{"compound": "Si0.5Ge0.5(100)-(2×1) with one Cl per dimer atom, after substituting F for 1.6 Cl per nm²", "system": "1.23 nm^2 surface supercell", "method": "r2SCAN+rVV10", "remark": "one random arrangement of the alloy; this method missed its lab check on level shifts", "highest occupied level of the slab's upper half (relative to vacuum) [eV]": -6.43, "lowest unoccupied level of the slab's upper half (relative to vacuum) [eV]": -5.17}
{"compound": "monoclinic HfO2(-111) bearing 2.3 terminal and 2.3 bridging OH groups per nm², after uptake of 0.8 HF per nm²", "system": "1.31 nm^2 surface supercell", "method": "HSE06//r2SCAN+rVV10", "highest occupied level of the slab's upper half (relative to vacuum) [eV]": -7.68, "lowest unoccupied level of the slab's upper half (relative to vacuum) [eV]": -1.69}
{"compound": "fluorinated MgO(111), with 13.1 bridging F per nm²", "system": "0.92 nm² cell", "method": "r2SCAN+rVV10", "highest occupied level of the slab's upper half (relative to vacuum) [eV]": -8.13, "lowest unoccupied level of the slab's upper half (relative to vacuum) [eV]": -1.89}
{"compound": "free-OH-terminated a-SiO2 with 4.1 HCl/nm² adsorbed (rearranged structure)", "system": "1.45 nm^2 surface supercell", "method": "r2SCAN+rVV10", "remark": "a rebuilt layer, which a real surface needn't reach; one patch of a glass that a learned potential made", "highest occupied level of the slab's upper half (relative to vacuum) [eV]": -8.30, "lowest unoccupied level of the slab's upper half (relative to vacuum) [eV]": -2.09}
{"compound": "clean (110) surface of InP following HF adsorption to a coverage of 8.2 molecules/nm²", "system": "1.47 nm^2 surface supercell", "method": "HSE06//r2SCAN+rVV10", "remark": "a rebuilt layer, which a real surface needn't reach; r2SCAN+rVV10 missed its lab check on level shifts", "highest occupied level of the slab's upper half (relative to vacuum) [eV]": -6.50, "lowest unoccupied level of the slab's upper half (relative to vacuum) [eV]": -4.14}
{"compound": "initially clean rutile TiO2(110) with 3.5 adsorbed HCl molecules per nm²", "system": "1.15 nm^2 surface supercell", "method": "r2SCAN+rVV10", "remark": "a rebuilt layer, which a real surface needn't reach; sensitive to the slab's thickness", "highest occupied level of the slab's upper half (relative to vacuum) [eV]": -7.93, "lowest unoccupied level of the slab's upper half (relative to vacuum) [eV]": -5.59}
{"compound": "initially clean β-Si3N4(10-10) surface with 2 N replaced by 3 O at each of 1.5 sites per nm²", "system": "1.32 nm^2 surface supercell", "method": "HSE06//r2SCAN+rVV10", "remark": "a rebuilt layer, which a real surface needn't reach", "highest occupied level of the slab's upper half (relative to vacuum) [eV]": -6.77, "lowest unoccupied level of the slab's upper half (relative to vacuum) [eV]": -2.95}
{"compound": "originally adsorbate-free amorphous InGaZnO4 following an uptake of 7.7 HBr per nm²", "system": "1.16 nm^2 surface supercell", "method": "HSE06//r2SCAN+rVV10", "remark": "a rebuilt layer, which a real surface needn't reach; one patch of a glass that a learned potential made", "highest occupied level of the slab's upper half (relative to vacuum) [eV]": -7.54, "lowest unoccupied level of the slab's upper half (relative to vacuum) [eV]": -4.46}
{"compound": "H-covered AlN(10-10) at a coverage of 2.2 H atoms/nm², starting from the clean surface", "system": "0.93 nm^2 surface supercell", "method": "r2SCAN+rVV10", "highest occupied level of the slab's upper half (relative to vacuum) [eV]": -5.93, "lowest unoccupied level of the slab's upper half (relative to vacuum) [eV]": -2.57}
{"compound": "OH-terminated a-Al2O3 with 0.9 HCl/nm² adsorbed (rearranged structure)", "system": "1.11 nm^2 surface supercell", "method": "HSE06//r2SCAN+rVV10", "remark": "a rebuilt layer, which a real surface needn't reach; one patch of a glass that a learned potential made", "highest occupied level of the slab's upper half (relative to vacuum) [eV]": -7.47, "lowest unoccupied level of the slab's upper half (relative to vacuum) [eV]": -2.23}
{"compound": "initially bare bixbyite In2O3(111) surface at an adsorbed HF coverage of 3.4 nm⁻²", "system": "1.78 nm^2 surface supercell", "method": "r2SCAN+rVV10", "remark": "a rebuilt layer, which a real surface needn't reach", "highest occupied level of the slab's upper half (relative to vacuum) [eV]": -6.91, "lowest unoccupied level of the slab's upper half (relative to vacuum) [eV]": -5.02}
{"compound": "(2×1)-reconstructed Si(100) carrying one H on every dimer atom and 0.8 adsorbed HF/nm²", "system": "1.18 nm^2 surface supercell", "method": "r2SCAN+rVV10", "remark": "a rebuilt layer, which a real surface needn't reach; this method missed its lab check on level shifts", "highest occupied level of the slab's upper half (relative to vacuum) [eV]": -5.38, "lowest unoccupied level of the slab's upper half (relative to vacuum) [eV]": -3.92}
{"compound": "fully Si–OH terminated 4H-SiC(0001) (one OH per top Si) after Cl replaces 1.0 × 10¹⁴ OH per cm²", "system": "0.98 nm^2 surface supercell", "method": "HSE06//r2SCAN+rVV10", "remark": "on the hexagonally stacked one of this polytype's two terraces; r2SCAN+rVV10 missed its lab check on level shifts; the starting surface has a lower form", "highest occupied level of the slab's upper half (relative to vacuum) [eV]": -6.43, "lowest unoccupied level of the slab's upper half (relative to vacuum) [eV]": -3.07}
{"compound": "HBr-dosed m-ZrO2(-111), initially clean, at an uptake of 6.8 HBr nm⁻²", "system": "1.33 nm^2 surface supercell", "method": "r2SCAN+rVV10", "remark": "a rebuilt layer, which a real surface needn't reach", "highest occupied level of the slab's upper half (relative to vacuum) [eV]": -7.25, "lowest unoccupied level of the slab's upper half (relative to vacuum) [eV]": -4.57}
{"compound": "F-substituted hydroxylated hexagonal La2O3(0001) (rearranged OH termination, 2.5 OH replaced per nm²)", "system": "1.20 nm^2 surface supercell", "method": "r2SCAN+rVV10", "highest occupied level of the slab's upper half (relative to vacuum) [eV]": -4.59, "lowest unoccupied level of the slab's upper half (relative to vacuum) [eV]": -0.65}
{"compound": "hydroxyl-terminated cubic bixbyite Y2O3(111) carrying 3.1 bridging OH groups per nm², after 1.0 OH groups per nm² were each replaced by one Cl", "system": "1.94 nm^2 surface supercell", "method": "r2SCAN+rVV10", "highest occupied level of the slab's upper half (relative to vacuum) [eV]": -5.79, "lowest unoccupied level of the slab's upper half (relative to vacuum) [eV]": -1.51}